First-principles data

clean Si0.5Ge0.5(100) with the p(2×2) buckled-dimer reconstruction, one impact of a neutral 35 eV Ar atom, incident along the normal, aimed at a point 0.1 Å from the highest atom, which is Ge, on a line that passes 0.09 Å from Ge at the top and 1.84 Å from Ge 1.7 Å below the top, slab at 0 K, at the moment of the greatest force on the projectile / r2SCAN+rVV10 on r2SCAN geometries (remark: not checked against measurements; one trajectory, not a mean) / potential energy (relative to the slab at rest and the projectile far away) 22.09 eV
hydroxylated monoclinic HfO2(001), with 7.6 bridging OH per nm², after adding 7.6 HF per nm², one impact of a neutral 25 eV Ar atom, incident along the normal, on a line that passes 1.80 Å from H 0.1 Å above the top and 0.96 Å from F 0.9 Å below the top, slab at 0 K, at the moment of the greatest force on the projectile / r2SCAN+rVV10 on r2SCAN geometries (remark: not checked against measurements; one trajectory, not a mean) / potential energy (relative to the slab at rest and the projectile far away) 8.91 eV
Si(100)-(2×1), with one F on each dimer atom, one impact of a neutral 15 eV Ar atom, incident along the normal, aimed at a point 0.1 Å from the middle of the widest gap between the top atoms, on a line that passes 1.89 Å from Si 1.2 Å below the top and 0.15 Å from Si 2.5 Å below the top, slab at 0 K, at the moment of the greatest force on the projectile / DFT-r2SCAN (remark: not checked against measurements; one trajectory, not a mean) / potential energy (relative to the slab at rest and the projectile far away) 9.02 eV
W(110) with 14.2 nm⁻² of F added to the clean surface, one impact of a neutral 15 eV Ar atom, normal incidence, aimed 0.1 Å from the highest atom (F), path passing 0.08 Å from F 1.6 Å above the top and 1.37 Å from W at the top, slab at 0 K, at peak force on the projectile / r2SCAN+rVV10 on r2SCAN geometries (remark: not checked against measurements; one trajectory, not a mean) / potential energy (relative to the slab at rest and the projectile far away) 6.29 eV